First-principles data

- Xe(100) [Fm3̄m] on a CaMg₂N₂(0001) [P3̄m1] substrate: r2SCAN+rVV10 work of separation 0.157 J/m², shortest distance across 3.50 Å, interface dipole -0.469 eV
- I41/amd Sn(100) on R-3m As(0001): r2SCAN+rVV10 work of separation 0.537 J/m², shortest distance across 3.21 Å, contact potential -0.285 eV
- MoP(0001) [P6̄m2] on a La(0001) [P6₃/mmc] substrate: r2SCAN+rVV10 work of separation 3.46 J/m², shortest distance across 2.73 Å, contact potential 2.35 eV
- K₂HgO₂(110) [I4/mmm] on a Ta₃N₅(001) [Cmcm] substrate: r2SCAN+rVV10 work of separation 1.75 J/m², shortest distance across 2.13 Å, interface dipole -2.06 eV